{"compound": "precursor complex in the gas-phase ligand metathesis of Pt(CH2CHCH2)2 with Zn(C2H5)2 giving Pt(CH2CHCH2)(C2H5) and Zn(CH2CHCH2)(C2H5)", "system": "spin multiplicity 1", "method": "PW6B95-D3(BJ)//ωB97X-D3(BJ)", "remark": "not checked against measurements", "enthalpy at 298 K relative to the separated reactants [kJ/mol]": -35.3}
{"compound": "the reactant complex of the gas-phase abstraction RhCl3 + SiCl3 → RhCl2 + SiCl4", "system": "doublet", "method": "PW6B95-D3(BJ)//ωB97X-D3(BJ)", "remark": "not checked against measurements; a ground state's spin is unsure", "enthalpy at 298 K relative to the separated reactants [kJ/mol]": -261.6}